First-principles data

1. ligand exchange reaction [CoBr(H$_{2}$O)$_{5}$]⁺ + Br⁻ → [CoBr$_{2}$(H$_{2}$O)$_{4}$] + H$_{2}$O in water: ωB97M-V/C-PCM//B3LYP-D4 with no outer waters (remark: the same calculation in ωB97M-V/SMD missed its lab check) log10 of the binding constant at 25 °C 3.3
2. single interstitial In atom in a-Ru$_{70}$Ta$_{30}$, initial guess: largest voids, structure relaxed, mean across sites: r2SCAN (remark: not checked against measurements; a learned potential made the glass) solution energy (against bulk In) 0.52 eV
3. zinc-blende InP [F-43m], Mg on In's site next to interstitial H, charge 0, C3v symmetry, local vibrational mode: the 5th highest of 8, mostly of atoms other than the defect's H and Mg, in a phonon gap: r2SCAN (remark: its lab check passed, but had no case like this; the cell may be too small) harmonic wavenumber 283 cm-1
4. Al [Fm-3m], P trapped at a vacancy, vacancies in equilibrium, under 1 bar each of PH3 and H2, if no compound forms: RPBE on rescaled r²SCAN geometries (remark: not checked against measurements; beyond the dilute limit, so only a formal value) log10 of the solubility in P atoms per host atom (800 °C) -0.5
5. surface reaction HCO* → CH* + O* over ZrSi$_{2}$(021), Si-terminated, axes c < a < b: r²SCAN+rVV10//rev-vdW-DF2 (remark: the same calculation in rev-vdW-DF2 missed its lab check; no saddle was found on the path) energy of the proposed path's top above the adsorbed reactant 0.63 eV
6. C [Fd$\bar{3}$m], Ge$_{\mathrm{C}}$–Va$_{\mathrm{C}}$, charge 0, spin 1, about D3d symmetry, nucleus: C with 4 C at 1.51 to 1.56 Å, 1.51 Å from the atom with the most spin, mean of 12 alike: DD-PBE0 on HSE06 geometries isotropic ¹³C hyperfine coupling a -3.27 MHz, axial ¹³C hyperfine coupling b (A∥ = a + 2b) 0.82 MHz, net spin on the atom (in its Voronoi cell) 0.007 electrons
7. a-InGaZnO (In:Ga:Zn = 3:1:1), In atom (bonded to 6 O; 3.54 Å from the defect) (the lower in coupling of 2 such) at an O vacancy with one H 2.1 Å away (charge -1; as H on metal; the missing O was bonded to 1 In and 3 Zn; the metals nearest to the vacant site are Zn at 1.6 Å, Zn at 1.9 Å, In at 2.0 Å, Zn at 2.7 Å and Zn at 3.3 Å): LAK on r²SCAN geometries (remark: such values missed their lab check, which had only other elements; a learned potential made the glass; it may ionize in a larger cell; metals trap two of the electrons, and in HSE06 such forms are almost never as stable as charge +1) quadrupole coupling C_Q of ¹¹⁵In 153 MHz
8. adsorbed H atom on the Si-terminated NiSi$_{2}$(111) surface precovered with 13.0 Ni atoms/nm², cell cross-section 1.15 nm^2: RPBE//rev-vdW-DF2 (remark: the same calculation in rev-vdW-DF2 missed its lab check on clean surfaces) formation energy (against H2(g)) 0.02 eV, change in adsorption energy from the clean surface (positive if weaker) 0.24 eV
9. an extra Ni atom in amorphous La2Hf2O7, charge +1, mean over cells: r2SCAN (remark: not checked against measurements; a learned potential made the glass) barrier to migrate 10 Å from its lowest site 1.32 eV
10. α-cristobalite SiO$_{2}$(101) slab with single (Q3) silanols at a coverage of 4.9 nm⁻², Si atom (in C3H9O2Si; bonded to 2 O and C, and to O of the surface) of the adsorbed product of the step O-H* + SiMe(OMe)3 → O-SiMe(OMe)2* + MeOH, adsorbed at an areal density of 0.61/nm²: PBEsol ΔSCF on r²SCAN+rVV10 geometries (remark: its lab check passed, but had no case like this; the product may have lower forms) core-level Si 2p3/2 binding energy (from the vacuum level of the adsorbate-free surface, calibrated to one measured line) 108.00 eV, core-level Si 2p3/2 binding-energy shift (relative to the substrate's own line) -0.40 eV
11. near-interface V_O, SiO$_{2}$ on the polar faces of Al$_{0.25}$Ga$_{0.75}$N, 5.9 Å into the amorphous SiO2 from interface 1, the metal face, (0001), of Al0.25Ga0.75N against SiO2, total charge 0, reaction: among the atoms of Si-Si + H2, a step that breaks H-H and forms Si-H and Si-H: HSE06 + transition-state theory with a kT/h prefactor (remark: one path at one site in one model; a more direct path may be much lower; may include a change elsewhere in the stack; not checked against measurements) log10 of the zero-point-corrected reverse rate per second (at 125 °C) -43.5, log10 of the zero-point-corrected reverse rate per second (at 400 °C) -20.2
12. TaN [P$\bar{6}$m2], point defect Na$_{\mathrm{Ta}}$: RPBE on r²SCAN geometries (remark: not checked against measurements; a structure wasn't relaxed in its final electronic state) solution energy (against bulk Na and bulk Ta) 3.62 eV
13. PtAl2 [Fm-3m], free-standing 0.42 nm thick (110) film, 2 atomic layers: PBEsol on rescaled r²SCAN geometries (remark: this method missed its lab check on elements' work functions) work function 4.51 eV
14. GaN, Fe$_{\mathrm{Ga}}$–N$_{\mathrm{i}}$, charge 0, spin 2, about Cs symmetry, nucleus: N with 3 Ga at 1.92 to 1.95 Å and 1 Fe at 1.99 Å, 1.99 Å from the atom with the most spin, mean of 2 alike: HSE06 isotropic ¹⁴N hyperfine coupling a 5.27 MHz, axial ¹⁴N hyperfine coupling b (A∥ = a + 2b) 0.94 MHz, quadrupole coupling eQVzz/h of ¹⁴N -0.71 MHz, field-gradient asymmetry η 0.56, net spin on the atom (in its Voronoi cell) 0.114 electrons, net s spin on the atom (in its PAW sphere) 0.008 electrons
15. GaP, point defect Os$_{\mathrm{Ga}}$, q = 0, S = 1/2, approximately C_3v symmetry: r²SCAN on HSE06 geometries net spin on all the Ga atoms 0.20 electrons, net spin on all the Os atoms 0.44 electrons, net spin on all the P atoms 0.36 electrons
16. surface Ru(PF$_{3}$)$_{2}$ splitting into Ru(PF$_{3}$) and PF$_{3}$, all adsorbed, on Ru/Si-terminated CsCl-type RuSi(110) precovered with 14.4 Si per nm², cell cross-section 0.97 nm^2: rev-vdW-DF2 (remark: this method puts whole depositions too far uphill; the surface itself rearranges; the layer rearranges into a higher form than its reference, and a lower one may exist; an adsorbed state may be short-lived) reaction energy (each species adsorbed separately) 0.39 eV
17. GaAl$_{7}$N$_{8}$ [Cm], point defect Au$_{\mathrm{i}}$, ordered phase of the alloy, optimal growth conditions for incorporation, Au chemical potential -0.17 eV relative to its elemental reference: r²SCAN with HSE06 band edges (remark: a lower state may be missing; not checked against measurements) formation energy with Fermi level at valence band top (charge +1) 5.80 eV, formation energy with Fermi level at valence band top (charge -3) 25.56 eV, formation energy with Fermi level in mid gap 8.42 eV
18. bare Cu(110), ordered monolayer of the thiol C10H5F17S (R-SH → RS* + ½ H2, R = 1H,1H,2H,2H-perfluorodecyl): BEEF-vdW on rev-vdW-DF2 geometries (remark: this kind of calculation missed its lab check; without the metal adatoms that real thiolates bind) packing density with the lowest energy per molecule (out of 2.79, 3.19 and 3.72) 3.72 molecules/nm²
19. W_Zn with added H near the a-HfO$_{2}$/a-InGaZn$_{4}$O$_{7}$ interface, depth in a-InGaZn$_{4}$O$_{7}$ = 2.7 Å, relative to interface 1: r2SCAN (remark: one site in one model; one charge is only metastable; the glass itself may hold the carrier; includes a wider rearrangement of the stack; not checked against measurements) transition level above valence band of amorphous InGaZn4O7 (+3/+2) 1.81 eV
20. clean NiSi(010) (Pnma setting, b the shortest axis), Sn atom (in C6H18N3Sn; bonded to 3 N, and to Ni of the surface) of reacted Sn(NMe2)4 (split into C6H18N3Sn (on Ni and Si) and C2H6N (on Si)), adsorbed at an areal density of 0.44/nm²: PBEsol ΔSCF on r²SCAN+rVV10 geometries (remark: not checked against measurements; the thin slab distorts; the surface is metastable, as it has a lower form; other products may be lower) core-level Sn 3d5/2 binding-energy shift (relative to Sn bonded to 4 N in gaseous Sn(NMe2)4, after adding the adsorbate-free surface's work function) -0.66 eV
21. amorphous-phase GeSe, one H2 molecule, at the migration bottleneck of one glass model, centred 2.11 Å from the nearest atom before gas insertion, tightest contact 2.54 Å from guest H to host Se: r²SCAN+rVV10 (remark: not checked against measurements; a learned potential made the glass) barrier to permeation (highest point of the easiest path through the glass, relative to the free gas) 0.66 eV, barrier to diffusion (highest point of the easiest path through the glass, relative to the lowest site) 0.76 eV, zero-point correction to the barrier to permeation 0.11 eV
22. clean Ag(111), ordered monolayer of the alkyne C8H6 (R-C≡CH → RCC* + ½ H2, R = phenyl), 4.63 molecules/nm², 2 per cell: rev-vdW-DF2 (remark: this kind of calculation missed its lab check; such changes were mostly too negative) change in work function on coating -1.50 eV
23. S_1 on Rh(110): RPBE (remark: not checked against measurements) adsorption energy from the free atom (negative if bound) -4.992 eV
24. bare Ni(111), ordered monolayer of the thiol C11H22S (R-SH → RS* + ½ H2, R = undec-10-enyl), 4.81 molecules per nm², 1 per cell: r²SCAN+rVV10 on rev-vdW-DF2 geometries (remark: this kind of calculation missed its lab check; such changes were mostly too negative) change in work function on coating -1.66 eV
25. Mn single atom + 2 V_Se2 (adjacent columns) in free-standing 1H-MoSe$_{2}$ monolayer: RPBE on r²SCAN+rVV10 geometries (remark: not checked against measurements; the path didn't fully converge; a trap on the path costs more to leave; assumes that the spin changes freely; leaving the opening costs more) barrier to pass through the sheet from where it lands 0.36 eV
26. bare Ge(100), with buckled dimers (p(2×2)), N atom (bonded to 2 C and Zr, and to Ge of the surface; one of 2 alike) of intact adsorbed ZrCp(NMe2)3, coverage 0.78 per nm²: PBEsol ΔSCF on r²SCAN+rVV10 geometries (remark: its lab check passed, but had no case like this) core-level N 1s binding energy (from the vacuum level of the adsorbate-free surface, calibrated to one measured line) 404.18 eV
27. clean Ta(110), band of the C-H stretch of CH bonded to two C and Ru (5 modes per cell) at the reacting site after the step RuCp2 → Ru(C5H5)* + C5H5*, supercell cross-section 1.2 nm²: rev-vdW-DF2 (remark: not checked against measurements; the product may have lower forms) infrared intensity (per cell, field normal to the surface) 1.8 km/mol
28. amorphous-phase InGaZnO$_{4}$, reaction Ga-O + H2O → Ga-OH + H-O of one molecule with one Ga-O bond, at a 1.87 Å Ga–O bond taken as representative, attacked Ga coordinated to 5 O, leaving O to 1 Ga, 2 Zn and 1 In at angles of 103°, 106° and 131° to the bond: PBE0-D3(BJ) on r²SCAN+rVV10 geometries (remark: the same calculation in r2SCAN+rVV10 missed its lab check on reaction energies; a learned potential made the glass; other bonds change too; the search is unsure in glasses with a metal; the attacked bond doesn't fully break) reaction energy (from the free gas and the empty glass, negative if favourable) 0.14 eV
29. S_1 on Mg(0001): PBEsol (remark: the same calculation in r2SCAN+rVV10 missed its lab check on barriers) hopping diffusion barrier in the easiest direction 0.249 eV
30. gaseous ZrF4(NH3), name: amminetetrafluorozirconium: CCSD(T)//ωB97X-D3(BJ) (remark: not checked against measurements) vertical ionization energy 13.16 eV, adiabatic ionization energy (the cation is in loosely held pieces) 10.44 eV
31. H-covered AlN(0001)-2×2 with N adatoms, reaction B(C2H5)3(g) + H* → B(C2H5)2* + C2H6(g) (exchange with a surface group; the molecule's C atom bonds to the surface group's H atom, and the rest of the molecule stays on the surface) at a surface N adatom, slab area 1.00 nm² per cell: RPBE//r²SCAN+rVV10 (remark: not checked against measurements; includes a rearrangement of the surface) adsorption energy before reaction (negative if bound) 0.37 eV
32. a-InGaZnO (In:Ga:Zn = 3:2:1), O atom (bonded to 1 In and 2 Ga; 3.16 Å from the defect) at an O vacancy (charge +2; the missing O was bonded to 1 In and 2 Ga; nearest metals In at 2.2 Å, Ga at 2.4 Å, Ga at 3.2 Å, In at 3.7 Å and Ga at 3.8 Å): r2SCAN (remark: not checked against measurements; a learned potential made the glass; without the cell's charged background, about 0.2 eV higher per unit of positive charge; with the core hole its sign may differ) initial-state O 1s binding-energy shift (relative to its element's mean in the defect-free film) 0.25 eV, initial-state O 1s binding-energy shift (relative to the same atom without the defect) 0.27 eV